When AgMg(110) on Si2N2O(110) (sinoite structure) is calculated with r²SCAN+rVV10, the interfacial spacing d is 1.76 Å.
We ran r²SCAN+rVV10 on the Mo (110)/BaO-ended cubic perovskite-structured BaTiO3 (001) interface (remark: the interface didn't stay intact) and found that its interfacial spacing d is 2.41 Å.
When the Pb (001)/TaN (110) (rock salt type) interface is calculated with r²SCAN+rVV10, the interfacial spacing d is 2.41 Å.
We ran r²SCAN+rVV10 on the Al (001)/orthorhombic perovskite-structured YAlO3 (100) interface and found that its interfacial spacing d is 1.84 Å.